Q: What does r²SCAN+rVV10 give for amorphous Si0.76B0.24O0.33N1.04 (remark: a learned potential made the glass)?
A: The harmonic cV at 500 K is 1.01 J/g·K and the harmonic cV at 600 K is 1.09 J/g·K.